First-principles data

A neutral H interstitial in MgCd2Se2Te [P3m1] (24-atom cell) was studied in DFT-r2SCAN, where its maximum atomic displacement in the host lattice equals 0.573 angstrom.
The Zr_Y^{×} defect in Y2ZrZn3 [P-3m1, #164] (supercell of 36 atoms) was studied in DFT-r2SCAN, where its maximum atomic displacement in the host lattice equals 0.191 angstrom.
The Al_i^{×} defect in Y2Ni3AlSi4 [P-4m2, #115] (supercell of 30 atoms) was studied in DFT-r2SCAN, where its maximum atomic displacement in the host lattice equals 1.979 angstrom.
The V_O^{×} defect (next to 2 Zn) in ordered Cd0.5Zn0.5O [Cmmm, #65] (supercell of 32 atoms) was studied in DFT-r2SCAN, where its maximum atomic displacement in the host lattice equals 0.359 angstrom.
The Pd_i^{×} defect in NaPdPS4 [Fmmm, #69] (supercell of 28 atoms) was studied in DFT-r2SCAN, where its maximum atomic displacement in the host lattice equals 1.622 angstrom.
The Sr_i^{×} defect in SrPtAl6 [P4/mmm, #123] (supercell of 32 atoms) was studied in DFT-r2SCAN, where its maximum atomic displacement in the host lattice equals 0.262 angstrom.
The V_Ge^{×} defect (site 2 of 5) in Ti4GaGe7 [C2, #5] (supercell of 48 atoms) was studied in DFT-r2SCAN, where its maximum atomic displacement in the host lattice equals 0.159 angstrom.
The V_C^{×} defect (site 1 of 2) in GeSiC [Cm, #8] (supercell of 36 atoms) was studied in DFT-r2SCAN, where its maximum atomic displacement in the host lattice equals 1.464 angstrom.
Within DFT-r2SCAN, a neutral H interstitial in MgHf4N5 [I4/m] (30-atom cell) is found to have a maximum atomic displacement in the host lattice of 0.135 angstrom.
Within DFT-PBEsol, the H_i^{×} defect in K2UF6 [P-62m, #189] (supercell of 27 atoms) is found to have a maximum atomic displacement in the host lattice of 0.536 angstrom.
A neutral In interstitial in In4GaAl2As7 [R3m] (42-atom cell) was studied in DFT-r2SCAN, where its maximum atomic displacement in the host lattice equals 2.423 angstrom.
A neutral B vacancy (site 1 of 2) in TiWB2 [Amm2] (28-atom cell) was studied in DFT-r2SCAN, where its maximum atomic displacement in the host lattice equals 0.064 angstrom.
The H_i^{×} defect in BaMg2Ag4 [I4/mmm, #139] (supercell of 28 atoms) was studied in DFT-r2SCAN, where its maximum atomic displacement in the host lattice equals 0.046 angstrom.
Within DFT-r2SCAN, a neutral H interstitial in Hf6TiC7 [R-3m] (42-atom cell) is found to have a maximum atomic displacement in the host lattice of 0.113 angstrom.
Within DFT-r2SCAN, the H_i^{×} defect in anti-K2NiF4-type K4OBr2 (supercell of 35 atoms) is found to have a maximum atomic displacement in the host lattice of 0.454 angstrom.
Within DFT-r2SCAN, a neutral H interstitial in Sc4Pd2AgIn [R-3m] (32-atom cell) is found to have a maximum atomic displacement in the host lattice of 0.249 angstrom.